DFT results

Task: estimate the SCAN+rVV10 result for Y2SiS (I41/amd, No. 141) (remark: doubtful: it includes the strain energy of another functional's geometry).
Answer: formation energy per atom -1.66 eV/atom

Q: What does PET-OMat-S (machine-learned potential) give for ordered SrMg0.5Zn0.5 (R3m, No. 160)?
A: The modulus of rigidity (Hill average) is 8.86 GPa, the VRH Young's modulus is 22.57 GPa, the elastic stiffness constant C11 is 31.65 GPa, the elastic stiffness constant C12 is 12.94 GPa, the elastic stiffness constant C13 is 10.37 GPa and the elastic stiffness constant C33 is 22.06 GPa.

Task: estimate the PET-MAD-S 1.6 (machine-learned potential) result for WMo2 (P-1, No. 2) (+3% (010) biaxial strain, out-of-plane dimension fixed).
Answer: energy difference ΔE with respect to the unstrained lattice 41.55 meV/atom and average of the two in-plane principal stresses (tension taken as positive) 13.62 GPa

Q: What does HSE06+D3(BJ) give for CrIrTe (Cmcm, No. 63) (shear strain of +1.2% between the [010] and [001] directions)?
A: The DOS near E_F (about ±0.2 eV) is 0.224 states/eV per atom, the energy difference ΔE with respect to the unstrained lattice is 0.472 meV/atom and the shear component of the stress tensor is 0.713 GPa.

Q: What does HSE12 give for CsHHfF6 (P1, No. 1)?
A: The calculated energy band gap is 9.64 eV.

Task: estimate the r²SCAN result for TaIrCoNi (I-4m2, No. 119).
Answer: frequency of the lowest Γ-point optical mode (negative values denote imaginary frequencies) 135.2 cm-1

Q: What does r²SCAN give for MoWIrCu (F222, No. 22)?
A: The calculated energy band gap is 0.00 eV.

Task: estimate the r²SCAN result for Zn2Cd4SeTe5 (P3m1, No. 156).
Answer: formation energy per atom -0.58 eV/atom

Task: estimate the MS-B86bl result for RbMgSbCl6 (P312, No. 149).
Answer: electron band mass 1.78 mₑ

Q: What does r²SCAN give for ordered Mg0.5Cd0.5GeBi2 (I-4, No. 82)?
A: The DOS near E_F (about ±0.4 eV) is 0.102 states/eV per atom.

Task: estimate the HSE06 result for InCu2Sb (R-3m, No. 166) (remark: doubtful: it relaxed to a cell whose proportions differ from the given one's by over 8%).
Answer: DOS near E_F (about ±0.2 eV) 0.307 states/eV per atom, Fermi-surface average of v_F 11.77 10⁵ m/s, elastic stiffness constant C11 99.00 GPa, elastic stiffness constant C12 44.12 GPa, elastic stiffness constant C13 36.68 GPa and elastic stiffness constant C33 53.36 GPa

Q: What does HSE06 give for ZrPd5 (Cmmm, No. 65) (remark: without LO-TO splitting)?
A: The ω_max(Γ) is 201 cm-1.